tetragonal RuIr3 [I4/mmm], substitutional platinum impurity at the iridium site (site 2 of 2), 1 in 24 / r²SCAN / length of lattice vector a 3.829 Å / lattice constant c 7.664 Å / avg. dopant–NN distance (12 neighbors) 2.726 Å / relative variation of the volume per atom 0.231 %
monoclinic ScCu5Ga6Si [Cm], close pair / r²SCAN / length of lattice vector a 9.753 Å / b-axis lattice constant 8.734 Å / lattice constant c 9.734 Å / shortest Si–Si distance 2.466 Å